{"compound": "H/Si(111) at a coverage of one H on every top-layer Si atom", "system": "etch step (*Si)GeBr3 + HF(g) + H2O(g) → *SiH + GeBr3F(g) + H2O(g) (HF breaking the last Ge-Si back bond, with H2O as the proton's relay), computational cell spanning 1.15 nm² in the surface plane", "method": "r2SCAN+rVV10", "remark": "not checked against measurements", "pre-reaction coadsorption energy of the two molecules (negative values indicate binding) [eV]": -0.86, "reaction energy from separated reactants to separated products [eV]": 0.27, "reaction energy before product desorption (relative to isolated reactants) [eV]": -0.26, "E(both gaseous products desorbed) − E(both adsorbed) [eV]": 0.53}
{"compound": "aluminum nitride", "system": "Ru-on-Al substitution, q = +1, defect density 1×10²⁰ cm⁻³, without phonon-carrier scattering, orientational average", "method": "PBEsol (partly with r2SCAN force constants) + T-matrix and Boltzmann transport", "remark": "the same calculation in r2SCAN missed its lab check on dopants that give free carriers; the defect's scattering is probably a little low; from a small supercell, whose images affect the defect strongly", "phonon thermal conductivity at 300 K with mean free paths limited to 20 nm by boundary scattering [W m-1 K-1]": 27.5, "phonon thermal conductivity at 300 K with mean free paths limited to 100 nm by boundary scattering [W m-1 K-1]": 54.3, "phonon thermal conductivity at 300 K with mean free paths limited to 1000 nm by boundary scattering [W m-1 K-1]": 81.0}
{"compound": "β-Ga2O3", "space_group": "C2/m", "system": "Li on Ga's site, on the Ga site with 4 O neighbours at a mean 1.84 Å, net spin 1 μB at charge -1 and 0 μB at charge -2, in a metastable form at charge -2", "method": "r2SCAN meta-GGA", "remark": "the host also self-traps holes; such energies were too low in their lab check", "vertical transition energy for radiative hole capture, initial charge state -2 [eV]": 0.44, "vertical valence-band-to-defect transition energy, initial charge -1 [eV]": 1.74}
{"compound": "hexagonal lanthana", "space_group": "P-3m1", "system": "Al-on-La substitution, charge -1, spin 1/2, about Cs symmetry, nucleus: La with 7 O at 2.37 to 2.83 Å, 3.9 Å from the atom with the most spin", "method": "HSE06 hybrid DFT", "remark": "hardly checked against measurements for such a metal; the cell is far too small for this state; the orbital term is left out, and may be large; the isotropic part lacks core polarization", "isotropic HFCC for lanthanum-139 [MHz]": -10.3, "b(¹³⁹La) (A∥ = a_iso + 2b) [MHz]": 3.30}
{"compound": "CH3CH2CHC adsorbed on Si-terminated ZrSi2(021) (axes c < a < b)", "method": "r2SCAN+rVV10//rev-vdW-DF2", "remark": "the same calculation in rev-vdW-DF2 missed its lab check", "formation energy relative to CH4(g) and H2(g) [eV]": 3.64}
{"compound": "α-quartz silica", "system": "Sb-on-Si substitution, global-minimum configuration found for each charge state", "method": "DD-r2SCAN", "remark": "not checked against measurements", "relaxation volume for q = +1, EF at the VBM [Å³]": 2.7, "relaxation volume for q = +1, EF at the CBM [Å³]": 23.4, "dE_f/dε_∥ ((001) biaxial strain, tension positive, charge state +1, EF = E_VBM) [meV/%]": -1, "strain sensitivity of the defect formation energy under [100] uniaxial tensile stress, signed minimum over orientations (q = +1, Fermi level at VBM) [meV/%]": -12, "maximum strain derivative of the defect formation energy over orientations, uniaxial tension along [100], charge state +1, Fermi level at the VBM [meV/%]": 23}
{"compound": "wurtzite Al0.75Sc0.25N with O on 6.25% of the anion sites and compensating vacancies on 2.08% of the cation sites", "system": "(0001) film at -3% biaxial strain, one quasi-random Al35Sc12N45O3 cell", "method": "r2SCAN+rVV10", "remark": "this method missed its lab check", "in-plane optical dielectric constant (perpendicular to c)": 4.64, "optical dielectric constant along the c-axis": 4.80}
{"compound": "reaction MoOCl4(g) + 4/3 Al(CH3)3(g) → Mo(s) + 4/3 AlCl3(g) + CO(g) + 3/2 H2(g) + 3 CH3(g)", "method": "RPBE//rev-vdW-DF2", "remark": "this method missed its lab check, putting depositions too far uphill", "electronic energy change of the reaction, ΔE [eV]": 3.85, "Gibbs reaction energy at 200 °C, all gases at 1 bar each [eV]": 0.51, "Gibbs reaction energy at 300 °C, all gases at 1 bar each [eV]": -0.07, "Gibbs reaction energy at 400 °C, all gases at 1 bar each [eV]": -0.65}